Si(111)-(2×2) with adatoms and rest atoms, originally bare, with an adsorbed HCl density of 7.8 nm⁻², 1.53 nm² cell by r2SCAN+rVV10 (remark: a rebuilt layer, which a real surface needn't reach) → mean Bader charge before the modification (surface Si bonded to 1 H of the added atoms) 0.09 e, mean length of the intact back bonds to Si before the modification (surface Si bonded to 1 H of the added atoms) 2.386 Å, mean length of the intact back bonds to Si after the modification (surface Si bonded to 1 H of the added atoms) 2.346 Å
rhombohedral perovskite AlLaO<sub>3</sub>, Mn on the Al site, in its lowest form at each charge by r²SCAN (remark: rough, as the host's stress is far from linear; not checked against measurements) → relaxation volume (charge -1, Fermi level at the valence band top) 13.0 Å³, relaxation volume (charge -1, Fermi level at the conduction band bottom) 14.0 Å³
V_OH defect (one H inside an O vacancy) in a-In-Sn-Zn-O with In:Sn:Zn = 1:1:1 by HSE06 (relaxed in HSE06) (remark: a learned potential made the glass; not checked against measurements; in r2SCAN it would probably ionise first at some sites) → standard deviation over sites of the lowest single-hop barrier (charge +1, from H on metal to a hydroxyl) 0.35 eV, standard deviation over sites of the lowest single-hop barrier (charge +1, H moves among the metals) 0.48 eV
amorphous HfSiO4, reaction Si-O + CH3OH → Si-OCH3 + H-O of one molecule with one Si-O bond, mean over 3 typical bonds by r2SCAN on r2SCAN+rVV10 geometries (remark: barely checked against measurements; a learned potential made the glass; probably about 0.2 eV too low, to judge by coupled cluster on molecules; the search is unsure in glasses with a metal; at some sites the attacked bond doesn't fully break; at some sites a higher saddle may lie on the way) → transition-state energy (relative to the free gas and the empty glass) 2.26 eV
NH<sub>2</sub>NH adsorbed on Mo(321) already carrying 2.7 CH<sub>2</sub>CHCH<sub>2</sub> adsorbates per square nanometre, 1.11 nm² cell by RPBE//rev-vdW-DF2 (remark: the same calculation in rev-vdW-DF2 missed its lab check on clean surfaces) → formation energy (against NH3(g) and H2(g)) 1.54 eV, change in adsorption energy from the clean surface (positive if weaker) 1.01 eV
BiSbTe3 (P2/m), Si on Sb's site, an ordered alloy by r2SCAN+rVV10 with HSE06 band edges (remark: an unsure finite-size correction; spin-orbit coupling matters here, and is left out; a charge may not be stable; this method missed its lab check) → transition level above valence band (+1/-1) 0.10 eV, transition level below conduction band (+1/-1) 0.50 eV
overall reaction HfBr<sub>4</sub>(g) + 2 Si<sub>2</sub>H<sub>6</sub>(g) = HfSi<sub>2</sub>(s) + 2 SiBr<sub>2</sub>(g) + 6 H<sub>2</sub>(g) by optB88-vdW//rev-vdW-DF2 (remark: this method missed its lab check, putting depositions too far uphill) → electronic reaction energy 3.20 eV, reaction free energy with each gas at 1 bar (200 °C) 0.23 eV, reaction free energy with each gas at 1 bar (300 °C) -0.32 eV, reaction free energy with each gas at 1 bar (400 °C) -0.88 eV
post-reaction adduct of the vapor-phase protonolysis RhF<sub>6</sub> + (CH<sub>3</sub>)<sub>3</sub>CNH<sub>2</sub> → Rh((CH<sub>3</sub>)<sub>3</sub>CNH)F<sub>5</sub> + HF, quartet by PBE0-D3(BJ)//ωB97X-D3(BJ) (remark: not checked against measurements) → enthalpy at 298 K relative to the separated reactants -250.1 kJ/mol
wurtzite GaN, Ga vacancy defect paired with In on the Ga site, net spin 2 μB at charge -1 and 1 μB at charge -2, in a metastable form at charge -2 by HSE06 (remark: such values missed their lab check) → relaxation energy (charge -1, from the geometry of charge -2) 0.52 eV, Huang Rhys factor (charge -1, from the geometry of charge -2) 12, effective phonon energy (charge -1, along the -1/-2 configuration coordinate) 36 meV, relaxation energy (charge -2, from the geometry of charge -1) 0.58 eV, Huang Rhys factor (charge -2, from the geometry of charge -1) 13, effective phonon energy (charge -2, along the -1/-2 configuration coordinate) 39 meV
adsorbed Al monomer on clean ZrO<sub>2</sub>(-111) (monoclinic phase) by transition-state theory on r2SCAN+rVV10 (remark: this method missed its lab check on barriers) → rate per path of hopping in the easiest direction (25 °C) 0.0065 s⁻¹, rate per path of hopping in the easiest direction (100 °C) 7.5 s⁻¹, rate per path of hopping in the easiest direction (250 °C) 23000 s⁻¹, rate per path of hopping in the easiest direction (400 °C) 2e+06 s⁻¹
the reaction Al(Me-amd)Cl* → Al(Me-amd)* + Cl* on Al-terminated Ni2Al3(10-11), Me-amd: N,N'-dimethylacetamidinate by rev-vdW-DF2 (remark: this method puts whole depositions too far uphill) → reaction energy (each species adsorbed separately) 0.20 eV
amorphous oxide of In and Zn in the atomic ratio 1:1, In atom (neighbours O at 2.15, 2.19, 2.20, 2.24 and 2.28 Å; H at 1.91 Å; nearest metal Zn at 3.14 Å; 1.91 Å from the defect) at an O vacancy holding two H (charge +2; as one H on metal and a hydroxyl; the missing O was bonded to 3 In; nearest metals In at 1.9 Å, In at 2.3 Å, In at 2.7 Å, Zn at 3.3 Å and Zn at 3.4 Å) by HSE06 ΔSCF on r2SCAN geometries (remark: not checked against measurements; a learned potential made the glass; includes a lasting rearrangement of the glass; without the cell's charged background, about 0.2 eV higher per unit of positive charge) → core-level In 3d binding-energy shift (relative to its element's mean in the defect-free film) 0.15 eV